DFT results

r²SCAN run on hexagonal TaSiC2 (P-6m2) (remark: doubtful) finished: mean Fermi velocity ⟨v_F⟩ = 5.597 10⁵ m/s
LDA run on VZn3 (Pm-3m) finished: calculated bandgap energy = 0.0 eV
SCAN run on rhombohedral NaNCO (R3m) finished: calculated bandgap energy = 4.9 eV
PBEsol run on trigonal Ca3Tl2Cd (P-3m1) finished: density of states N(E) averaged over approximately E_F ± 0.4 eV = 0.530 states/eV per atom, shear modulus (VRH average) = 21.77 GPa, VRH-averaged elastic modulus E = 54.69 GPa, maximum zone-centre phonon frequency ω_max of the modelled cell = 168.2 cm^-1, mixing energy relative to CaTl and CaCd in the Pm-3m structure = -8.272 meV per atom, Hill-averaged Poisson ratio = 0.256